Formula, Case, Theory, Remark, O 1s XPS binding energy shift (initial-state approximation) referenced to the mean of all O sites in the defect-free film [eV], "ΔEB(O 1s, initial state) with respect to the same site in the defect-free cell [eV]"
amorphous oxide of Ga and Zn in the atomic ratio 2:1, "O atom (bonded to 2 Ga and 1 Zn; 3.49 Å from the defect) at an O vacancy holding one H (charge -1; as H on metal; the missing O was bonded to 2 Ga and 1 Zn; nearest metals Ga at 1.4 Å, Zn at 1.5 Å, Ga at 2.1 Å, Zn at 3.1 Å and Ga at 3.3 Å)", r2SCAN, "not checked against measurements; a learned potential made the glass; metals trap two of the electrons, and in HSE06 such forms are almost never as stable as charge +1; without the cell's charged background, about 0.2 eV higher per unit of positive charge; with the core hole its sign may differ", 0.24, 0.00